DFT results

When Nb7Pd4Pt12Au4 (space group Cm) is calculated with r²SCAN, the formation energy is -0.57 eV/atom. We ran r²SCAN on cubic Y3ScS6 (yttrium scandium sulfide) (space group Ia-3) and found that its formation energy is -2.34 eV/atom. When NaBiTeSe (space group R3m) is calculated with r²SCAN+rVV10, the formation energy is -0.74 eV/atom. We ran r²SCAN+U on trigonal Co2 O6 Te1 (space group P321) and found that its formation energy is -1.12 eV/atom. We ran r²SCAN on Bi2Si4O11 (space group P42/m) and found that its formation energy is -2.48 eV/atom. We ran r²SCAN on monoclinic Ti5N4 (titanium nitride) (space group C2/c) and found that its formation energy is -1.81 eV/atom. When tetragonal BeZn2 intermetallic (space group P4/mmm) is calculated with r²SCAN, the formation energy is 0.09 eV/atom. We ran r²SCAN on monoclinic NaScHfSe4 (sodium scandium hafnium selenide) (space group P21/m) and found that its formation energy is -1.72 eV/atom. We ran r²SCAN on rhombohedral Pd7InBi13 intermetallic (space group R3) and found that its formation energy is -0.22 eV/atom. We ran r²SCAN+rVV10 on Sr2Pt (space group Fm-3m) and found that its formation energy is -0.67 eV/atom. When ZrGe7O16 (space group P2) is calculated with HSE06, the formation energy is -1.87 eV/atom. We ran r²SCAN on VWNiPt3 (space group Pmmn) and found that its formation energy is -0.40 eV/atom. When tetragonal ordered CuIn0.75Ga1.25 (space group P4/mbm) is calculated with PBEsol, the formation energy is 0.06 eV/atom. We ran r²SCAN on trigonal As1 Sc4 Se3 (space group P-3m1) and found that its formation energy is -1.80 eV/atom. When LuScAs2 (space group I41/amd) is calculated with r²SCAN, the formation energy is -1.63 eV/atom. We ran r²SCAN on tetragonal Ba1 Ga1 O2 Pt1 Sr1 (space group P4/nmm) and found that its formation energy is -2.06 eV/atom. We ran vdW-DF-cx on monoclinic LaBi3S8 (lanthanum bismuth sulfide) (space group Cm) and found that its formation energy is -0.73 eV/atom. We ran r²SCAN on triclinic Na3Ir4O12 (sodium iridium oxide) (space group P1) and found that its formation energy is -1.06 eV/atom. When MnSbS2Br (space group C2/m) is calculated with r²SCAN+rVV10, the formation energy is -0.78 eV/atom. When triclinic Ca3 Li6 Mg1 N8 P2 (space group P1) is calculated with r²SCAN, the formation energy is -1.02 eV/atom. We ran r²SCAN+rVV10 on tetragonal K2La3Co8Ge8 (potassium lanthanum cobalt germanide) (space group I4/mmm) and found that its formation energy is -0.39 eV/atom. We ran r²SCAN+rVV10 on tetragonal Rb3Ca2F7 (rubidium calcium fluoride) (space group I4/mmm) and found that its formation energy is -3.62 eV/atom. When Na11La3H8O6 (space group Cmmm) is calculated with HSE06, the formation energy is -1.25 eV/atom. When Zr3Be5Si (space group P-6m2) is calculated with r²SCAN, the formation energy is -0.40 eV/atom.